compound & space group & theory & theoretical density [g/cm³] & decomposition energy ΔEd (compound minus competing phases) [meV per atom] & lab value \\
\hline
orthorhombic SnO & Pca21, orthorhombic & optB86b-vdW & 5.82 & 23 & SnO (tetragonal, P4/nmm): density 6.446 g/cm³ (273 K) \\